Simulation summary

Q: What does r2SCAN give for Ga<sub>3</sub>AlIn<sub>6</sub>P<sub>10</sub> [C2]?
A: The heat of formation is -0.43 eV atom⁻¹.

Task: estimate the SG4 result for Bi<sub>5</sub>PbSnBa<sub>4</sub> [Pm] (remark: doubtful: it includes the strain energy of another functional's geometry).
Answer: heat of formation -0.67 eV atom⁻¹

Q: What does GAM give for GaIn<sub>3</sub>AsPSb<sub>2</sub> [Amm2]?
A: The heat of formation is -0.04 eV atom⁻¹.

Q: What does r2SCAN+rVV10 give for ZnNi<sub>6</sub>Hf [P-6m2]?
A: The heat of formation is -0.22 eV atom⁻¹.

Task: estimate the PBEsol result for Al<sub>4</sub>Pt<sub>3</sub>Pd<sub>3</sub>Ca<sub>2</sub> [Cmmm].
Answer: heat of formation -0.95 eV atom⁻¹

Task: estimate the r2SCAN result for GaNi<sub>2</sub>AgF<sub>8</sub> [Cmmm].
Answer: heat of formation -2.21 eV atom⁻¹

Q: What does LDA give for TiCaN<sub>2</sub> [Pmmn] (remark: doubtful: it includes the strain energy of another functional's geometry)?
A: The heat of formation is -1.76 eV atom⁻¹.

Task: estimate the LDA result for ScIrBi [F-43m].
Answer: heat of formation -0.54 eV atom⁻¹

Task: estimate the HSE06 result for Hf4VC5 [I4/mmm] (remark: doubtful: it includes the strain energy of another functional's geometry).
Answer: heat of formation -0.85 eV atom⁻¹

Q: What does AM05 give for Sc<sub>3</sub>La<sub>3</sub>As<sub>2</sub>S [Cm] (remark: doubtful: it includes the strain energy of another functional's geometry)?
A: The heat of formation is -1.05 eV atom⁻¹.

Task: estimate the HSE06 result for In<sub>2</sub>TeMoO<sub>8</sub> [Cmmm] (remark: doubtful: it includes the strain energy of another functional's geometry).
Answer: heat of formation -1.47 eV atom⁻¹

Q: What does HSE06 give for CuMn<sub>4</sub>S<sub>8</sub> [F-43m] (remark: not the ground state; doubtful: it includes the strain energy of another functional's geometry)?
A: The heat of formation is -0.59 eV atom⁻¹.

Task: estimate the MACE-MPA-0 (machine-learned potential) result for Cd2BiSbAs2O10 [P1].
Answer: heat of formation -1.46 eV atom⁻¹

Q: What does r2SCAN give for InNiLu [P-62m]?
A: The heat of formation is -0.54 eV atom⁻¹.

Task: estimate the r2SCAN+rVV10 result for Sn<sub>2</sub>MnTiSr<sub>6</sub>O<sub>14</sub> [Amm2] (remark: doubtful: it includes the strain energy of another functional's geometry).
Answer: heat of formation -2.87 eV atom⁻¹

Q: What does rev-vdW-DF2 give for TiPtSeSTe2 [P1] (remark: doubtful: it relaxed to a cell whose proportions differ from the given one's by over 8%)?
A: The heat of formation is -0.71 eV atom⁻¹.

Task: estimate the SevenNet-0 (machine-learned potential) result for ThK<sub>4</sub>O<sub>4</sub> [C2/m].
Answer: heat of formation -2.12 eV atom⁻¹

Q: What does PET-OMat-S (machine-learned potential) give for Ga<sub>2</sub>CuZr<sub>6</sub> [P-62m] (remark: doubtful: it relaxed to a cell whose proportions differ from the given one's by over 8%)?
A: The heat of formation is -0.33 eV atom⁻¹.

Task: estimate the mBEEF result for Cu2GeSSe2 [Imm2] (remark: doubtful: it includes the strain energy of another functional's geometry).
Answer: heat of formation -0.24 eV atom⁻¹

Q: What does HSE06 give for Sc<sub>2</sub>S<sub>3</sub> [Fddd]?
A: The heat of formation is -2.18 eV atom⁻¹.
Experiment gives it a formation enthalpy of -1171.5 kJ/mol (298 K).

Task: estimate the LDA result for Ti<sub>4</sub>Si<sub>5</sub>Ge<sub>3</sub> [Cm] (remark: doubtful: it includes the strain energy of another functional's geometry).
Answer: heat of formation -0.56 eV atom⁻¹

Task: estimate the mBEEF result for NiCo2Si2 [Pmma] (remark: doubtful: it includes the strain energy of another functional's geometry).
Answer: heat of formation -0.40 eV atom⁻¹

Q: What does LDA give for Al<sub>3</sub>InAs<sub>3</sub>Sb [Cm] (remark: doubtful: it includes the strain energy of another functional's geometry)?
A: The heat of formation is -0.34 eV atom⁻¹.

Task: estimate the HSE06 result for InSnAu<sub>4</sub>Sb<sub>2</sub>Bi<sub>4</sub> [Pm].
Answer: heat of formation -0.01 eV atom⁻¹